Computed values

[ωB97M-V//r2SCAN+rVV10] fluorinated β-Ga2O3(010), with 11.6 F per nm², ligand transfer F* + Si(CH3)4 → CH3* + SiF(CH3)3, which hands CH3 to a top Ga atom (originally bonded to 3 F and 2 O), 1.37 nm² cell (remark: r2SCAN+rVV10 missed its lab check on barriers; a lower path may exist; the surface is metastable, as it has a lower form): energy barrier from the adsorbed state = 0.51 eV, energy of the transition state relative to the isolated reactants = -0.19 eV, reverse barrier from the adsorbed products = 1.32 eV
[HSE06-D3(BJ)//r2SCAN+rVV10] amorphous SiO₂ with a methylated surface, used as a model of SiOCH, having 2.8 Si-CH₃ and 1.4 OH per square nanometer, reaction benzaldehyde → C7H6O(CH3)* (in which the surface's Si-C bond parts, with what it took from the surface in brackets), 1.45 nm² of surface per supercell (remark: r2SCAN+rVV10 missed its lab check on barriers; a lower, reacted state exists; one patch of a glass that a learned potential made; the slab may have a lower form): reaction barrier from the adsorbed state = 3.11 eV
[RPBE//r2SCAN+rVV10] β-Si₃N₄(0001) passivated by 6.0 NH₂ and 6.0 NH per nm², etch step (*N)2(*NH)Si(CF3) + H2O(g) → (*N)2Si(CF3)(OH) + *NH2 (H2O breaking the Si-N back bond (to *NH)), periodic surface cell, 1.50 nm² in area (remark: r2SCAN+rVV10 missed its lab check on barriers): energy barrier from the adsorbed state = 2.37 eV, energy of the transition state relative to the isolated reactants = 2.34 eV, reverse barrier from an intermediate = 0.63 eV
[ωB97M-V//r2SCAN+rVV10] otherwise H-covered Si(001)-2×1, reaction PH2C(CH3)3(g) → PHC(CH3)3* + H* (dissociative adsorption) at neighbouring atoms of two dimers in one row (bare Si and bare Si), 2.36 nm² cell (remark: r2SCAN+rVV10 missed its lab check on barriers): energy barrier measured from the adsorbed state = 0.46 eV, apparent activation energy (TS relative to the separated reactants) = -1.36 eV, reverse barrier = 1.73 eV
[r2SCAN+rVV10] Si₀.₅Ge₀.₅(100)-(2×1) slab with every dimer atom bonded to a single F, etch step (*Si)GeF3 + HF(g) → *SiH + GeF4(g) (HF breaking the last Ge-Si back bond; once the site has reacted with 2 F2), reactant-state bonds at one Ge centre: r(Ge–F) = 1.70/1.74/1.75 Å, r(Ge–Si) = 2.38 Å, cell area = 1.22 nm² (remark: this method missed its lab check on barriers; one random arrangement of the alloy): energy barrier from the adsorbed state = 2.04 eV, energy of the transition state relative to the isolated reactants = 1.65 eV, reverse barrier from the adsorbed products = 2.13 eV, overall activation energy with desorption included, taken as the largest climb from any state to a later one = 2.04 eV
[r2SCAN+rVV10] H-precovered 4H-SiC(0001̄) surface with bilayer steps, bare only where the reaction needs open sites, reaction SiCl4(g) → SiCl3* + Cl* (dissociative adsorption; SiCl3 goes to the C atom and Cl to the Si atom) at an atom of a step's edge and a top atom bonded to it (bare Si and bare C), slab model with a 2.62 nm² lateral cell (remark: this method missed its lab check on barriers): energy barrier measured from the adsorbed state = 0.14 eV, apparent activation energy (TS relative to the separated reactants) = -0.27 eV, reverse barrier = 3.07 eV, energetic span of the reaction path (largest rise from any state to a later one) = 0.14 eV
[RPBE//r2SCAN+rVV10] HfF₄(100) plus one HfF₄ unit, ligand transfer F* + Al(CH3)3 → CH3* + AlF(CH3)2, which hands CH3 to the added Hf atom (originally bonded to 6 F), periodic surface cell, 1.52 nm² in area (remark: r2SCAN+rVV10 missed its lab check on barriers; a lower path may exist): energy barrier from the adsorbed state = 0.56 eV, energy of the transition state relative to the isolated reactants = 0.14 eV, reverse barrier from the adsorbed products = 1.11 eV, overall activation energy with desorption included, taken as the largest climb from any state to a later one = 1.27 eV
[r2SCAN+rVV10] amorphous TiO2 with 4.1 OH per nm², reaction TiCl4 → TiCl3* + Cl*, 1.46 nm² cell (remark: this method missed its lab check on barriers; one patch of a glass that a learned potential made; the adsorbed molecule has a nearly broken bond): reaction barrier from the adsorbed state = 0.48 eV
[r2SCAN+rVV10] a-Al₂O₃ (7.2 OH/nm²), reaction O-H* + HfCp(OMe)3 → O-Hf(C5H5)(OMe)2* + MeOH (HfCp(OMe)3 = (cyclopentadienyl)trimethoxohafnium), 1.11 nm² of surface per supercell (remark: this method missed its lab check on barriers; a lower path may exist; one patch of a glass that a learned potential made; the slab has a lower form): reaction barrier from the adsorbed state = 0.25 eV, apparent barrier (transition state vs. separated reactants) = -1.78 eV
[RPBE//r2SCAN+rVV10] clean (111) facet of Cu, reaction Ru(EtCp)(dmpd) → Ru(EtCp)* + dmpd* (Ru(EtCp)(dmpd) = (2,4-dimethylpentadienyl)(ethylcyclopentadienyl)ruthenium), 0.88 nm² of surface per supercell (remark: r2SCAN+rVV10 missed its lab check on barriers; a higher saddle may lie on the way; a structure isn't fully relaxed; crowded by its periodic images; the saddle covers only part of the step): reaction barrier from the adsorbed state = 2.16 eV, apparent barrier (transition state vs. separated reactants) = 2.68 eV
[rev-vdW-DF2//r2SCAN+rVV10] amorphous HfO2 with 6.7 F per nm², ligand transfer F* + AlCl(CH3)2 → Cl* + AlF(CH3)2, which hands Cl to a top Hf atom (originally bonded to 5 F and 1 O), 1.19 nm² cell (remark: r2SCAN+rVV10 missed its lab check on barriers; a higher saddle may lie on the way; a lower path may exist; one patch of a glass that a learned potential made; the barrier may be largely the molecule's release from another site; the surface is metastable, as it has a lower form): energy barrier from the adsorbed state = 0.76 eV, energy of the transition state relative to the isolated reactants = -0.86 eV, reverse barrier from the adsorbed products = 0.71 eV, overall activation energy with desorption included, taken as the largest climb from any state to a later one = 1.65 eV
[RPBE//r2SCAN+rVV10] CuCl2(001), ligand transfer Cl* + H(Me2amd) → Me2amd* + HCl (Me2amd = N,N'-dimethylacetamidinate), which hands Me2amd to a top Cu atom (originally bonded to 4 Cl), 1.67 nm² cell (remark: r2SCAN+rVV10 missed its lab check on barriers; a higher saddle may lie on the way; a lower magnetic state may exist; a lower path may exist; a surface atom is also pulled from its site; its electronic state is in doubt; the saddle may be that of another motion): energy barrier from the adsorbed state = 1.44 eV, energy of the transition state relative to the isolated reactants = 1.45 eV, reverse barrier from the adsorbed products = 0.08 eV